DFT results

| compound | space group | system | measured | method | remark | result |
|---|---|---|---|---|---|---|
| titanium(IV) oxide-II | - | biaxial ε∥ = -1.5%, (010) plane | unstrained TiO2 (anatase, I41/amd): hole mass = 0.8 m_e | DFT-PBE | - | hole conductivity effective mass (directional harmonic mean) 1.187 m_0; elastic strain energy 5.464 meV atom⁻¹; mean in-plane stress (negative in compression) -5.316 GPa |
| TeMoO6 | P4mm | - | - | DFT (r2SCAN) | doubtful | hole conductivity effective mass (directional harmonic mean) 1.440 m_0 |